First-principles data

Calculations on RuTiO3 (R3c) with DFT-LDA yield a theoretical direct gap Eg,dir of 0.376 eV.
With GW (G0W0 from LDA), we obtain for cubic perovskite lead(II) titanate (at 3 GPa) a theoretical direct gap Eg,dir of 2.814 eV.